First-principles data

[r2SCAN+rVV10] Ag2UCl6 (silver uranium chloride) (space group P-3): incompressibility = 52 GPa
[r²SCAN] L12 PbPt3 (space group Pm-3m): incompressibility = 192 GPa
[r²SCAN] ScPt2In (space group I4/mmm): incompressibility = 159 GPa
[r²SCAN] CrBe3 (space group Pm-3m): incompressibility = 167 GPa